Computed values

Crystal; System; Method; Remark; Quadrupole coupling C_Q of ¹⁷O [MHz]
amorphous In-Zn oxide (In:Zn = 1:3); O atom (bonded to 3 In and 2 Zn at 2.07 to 2.57 Å), defect-free, quenched sample 1; HSE06 on r2SCAN geometries; "such values missed their lab check; a learned potential made the glass; the sign means little, as η is near 1"; 2.01